Formula, Symmetry, System, Functional, Result
ReTiS4, "P-6m2, #187", -, PBE+D3(BJ), net spin moment 0.10 Bohr magnetons per atom
Ba3Si6N4O9, "P3, #143", "(0001) biaxial strain, ε = -3%", PBEsol, CBM effective mass 0.45 m_0
H2Sb2HfO6, "P-3m1, #164", -, PBE+D3(BJ), atomic volume 15.3 Å³/atom
Hf2SnPb3O9, "P4/mmm, #123", -, MACE-MPA-0 (machine-learned potential), atomic volume 14.2 Å³/atom